Computed values

Calculations on the Zn-H pair (Zn$_{\mathrm{Si}}$–H$_{\mathrm{i}}$) in Si-I (charge 0, spin 1/2, about C1 symmetry, nucleus: Si with 3 Si at 2.32 to 2.35 Å and 1 Zn at 2.39 Å, with the most spin) with r²SCAN on HSE06 geometries (remark: probably depends on the cell's size; the isotropic part lacks core polarization) yield an isotropic hyperfine constant a(²⁹Si) of -45.0 MHz and an anisotropic ²⁹Si hyperfine constant b (A∥ = a + 2b) of -19.1 MHz. With r²SCAN on HSE06 geometries, we obtain for the F-Mg pair (F$_{\mathrm{O}}$–Mg$_{\mathrm{Si}}$) in α-quartz SiO$_{2}$ (charge 0, spin 1/2, about C1 symmetry, nucleus: Si with 4 O at 1.59 to 1.67 Å, 1.67 Å from the atom with the most spin) (remark: HSE06, which gave the structure, may spread the hole too far; the isotropic part lacks core polarization) an isotropic hyperfine constant a(²⁹Si) of 30.3 MHz and an anisotropic ²⁹Si hyperfine constant b (A∥ = a + 2b) of -0.58 MHz. With PBEsol on HSE06 geometries, we obtain for the N self-interstitial (N$_{\mathrm{i}}$) in beta-Si$_{3}$N$_{4}$ (P6$_{3}$/m) (charge +2, spin 1/2, about Cs symmetry, nucleus: Si with 4 N at 1.68 to 1.94 Å, 2.48 Å from the atom with the most spin) (remark: the isotropic part lacks core polarization) an isotropic hyperfine constant a(²⁹Si) of -44.8 MHz and an anisotropic ²⁹Si hyperfine constant b (A∥ = a + 2b) of -7.83 MHz. With PBEsol on HSE06 geometries, we obtain for P on Si's site next to interstitial H in zinc-blende SiGe (F-43m) (an ordered alloy, charge +1, spin 1/2, about C3v symmetry, nucleus: Si with 4 Ge at 2.36 to 2.40 Å, 2.36 Å from the atom with the most spin, mean of 3 alike) (remark: this charge is never the stable one; the isotropic part lacks core polarization) an isotropic hyperfine constant a(²⁹Si) of 5.51 MHz and an anisotropic ²⁹Si hyperfine constant b (A∥ = a + 2b) of -1.47 MHz. With HSE06, we obtain for the P-vacancy pair (P$_{\mathrm{Si}}$–V$_{\mathrm{C}}$) in 4H-SiC (4H polytype, charge 0, spin 1/2, on the quasi-cubic site of C and the quasi-cubic site of Si, about Cs symmetry, nucleus: Si with 3 C at 1.89 Å, with the most spin) (remark: the isotropic part lacks core polarization) an isotropic hyperfine constant a(²⁹Si) of -447 MHz and an anisotropic ²⁹Si hyperfine constant b (A∥ = a + 2b) of -49.4 MHz. With PBEsol on HSE06 geometries, we obtain for the N-H pair (N$_{\mathrm{O}}$–H$_{\mathrm{i}}$) in orthorhombic Si$_{2}$N$_{2}$O (Cmc2$_{1}$) (charge -1, spin 1/2, about Cs symmetry, nucleus: Si with 1 O at 1.63 Å and 3 N at 1.71 to 1.73 Å, 3.02 Å from the atom with the most spin, mean of 2 alike) (remark: this charge is never the stable one; the isotropic part lacks core polarization) an isotropic hyperfine constant a(²⁹Si) of -60.2 MHz and an anisotropic ²⁹Si hyperfine constant b (A∥ = a + 2b) of -2.23 MHz.